Computed values

Within r²SCAN+rVV10, Sc(NH3)2Cl3 [P-1] is found to have an E_above_hull of 0.0 meV atom⁻¹, an E_coh of 3.82 eV/atom and a crystal density of 1.95 g/cm³.

Within DFT (r2SCAN), AgCuPu2O8 [P-1, No. 2] is found to have a formation energy of -1.87 eV/atom.

Within DFT (r2SCAN), LiBaInO3 [P21/m, No. 11] is found to have a m_e*[010] of 0.34 m_0, an effective mass of conduction electrons along a direction inclined 3° to the reciprocal lattice vector a* of 0.38 m_0 and an effective electron mass at 3° to the c direction of 0.51 m_0.

RbAgThTe3 [Cmcm] was studied in r²SCAN+rVV10, where its centre of gravity of the occupied Th 5f states with respect to the top of the valence band equals -1.00 eV, its per-atom electron population of the occupied Te(5s) states equals 1.7, its centre of gravity of the occupied Te 5s states with respect to the top of the valence band equals -10.30 eV, its per-atom electron population of the occupied Te(5p) states equals 4.6 and its centre of gravity of the occupied Te 5p states with respect to the top of the valence band equals -1.79 eV.

Cs2ReCl4F2 [C2/m] was studied in r²SCAN+rVV10, where its d_NN(Re–F) equals 1.96 angstrom, its d_NN(Re–Cl) equals 2.36 angstrom and its d_NN(Cs–F) equals 2.98 angstrom.

KCoO2 [I-42d, No. 122] was studied in r²SCAN+U, where its d_NN(Co–O) equals 1.85 angstrom and its d_NN(K–O) equals 2.74 angstrom.

CoAl3 [Pnma, No. 62] was studied in DFT (r2SCAN), where its interband contribution to ε_2 at 3 eV equals 23 and its interband contribution to ε_2 at 5 eV equals 12.

Within r²SCAN+rVV10, Tl3PrY2Te6 [C2/m, No. 12] is found to have an electron density-of-states effective mass of 2.4 m_0, an effective density of states for electrons at T = 300 K of 9.5e+19 cm⁻³, an energy offset of the second conduction band from the first of 0.06 eV, an effective mass (holes) of 0.22 m_0, a density-of-states mass m_d* for holes of 0.22 m_0 and an effective density of states in the valence band at 300 K of 2.6e+18 cm⁻³.

W3MoTe2Se2S4 [P3m1] was studied in r²SCAN+rVV10, where its interband contribution to ε_2 at 0.5 eV equals 0.02, its interband contribution to ε_2 at 0.75 eV equals 0.08, its interband contribution to ε_2 at 1 eV equals 0.96, its interband contribution to ε_2 at 1.25 eV equals 2.0, its interband contribution to ε_2 at 1.5 eV equals 3.7 and its interband contribution to ε_2 at 2 eV equals 7.8.

Zr2SeS2 [C2/c] was studied in hybrid DFT (HSE06), where its calculated band gap E_g equals 0.00 eV.

Rb3La3PaS8 [R-3m] was studied in r²SCAN+rVV10, where its splitting between the top valence band and the next same-spin band equals 2.33 eV and its energy spacing ΔE between the α- and β-spin valence-band tops equals 2.38 eV.

Within DFT (r2SCAN), Sr2Pt4CuSn3 [P-4m2] is found to have an interband contribution to ε_2 at 3 eV of 8.0 and an interband contribution to ε_2 at 5 eV of 5.5.